Compound  Space group  Functional  Result
tetragonal SrPt3P  P4mm  linear response in r²SCAN  λep (r2SCAN) 1.19
orthorhombic potassium dicyanamide (KC2N3)  Cmcm  the Bethe-Salpeter equation (on r²SCAN's bands)  BSE-calculated electron–hole binding energy of the lowest-lying spin-singlet exciton 1.477 eV; energy separation from S1 to the first bright excitonic state 0.000 meV; total oscillator strength of the first bright excitonic transition 6.65 per nm³; first bright exciton's oscillator strength in its most strongly absorbed polarisation 19.9 per nm³; ΔEST 671.2 meV
orthorhombic CaIn2Te4  Cccm  r²SCAN+rVV10  density ρ 5.46 g/cm³; atomisation energy per atom 3.32 eV/atom
tetragonal LuNi2Ge2  I4/mmm  r²SCAN, from the Fermi surface  average plasma frequency 5.06 eV
tetragonal NiPt2Zn3Sn3  I-4m2  r²SCAN, from the optical spectrum  Drude plasma frequency 7.00 eV
orthorhombic CsNb3O8  Cmcm  r²SCAN+rVV10  volume 16.2 Å³ per atom
Be2(BO3)(OH)·H2O  P1  r²SCAN, static, by perturbation theory  largest zero-frequency second-harmonic coefficient d for co-polarized fields 1.33 pm/V; powder-averaged static SHG coefficient 0.65 pm/V
rhombohedral NaInS2  R-3m  DD-RSH-CAM with spin-orbit coupling  theoretical Eg^dir − Eg (DD-RSH-CAM) 0.23 eV